Calculated properties

Hg2Br3F [C2/m] was studied in r2SCAN+rVV10, where its E_form equals -0.79 eV/atom. Within r2SCAN, Y2Ga3Ge2 [C2/m] is found to have an E_form of -0.58 eV/atom.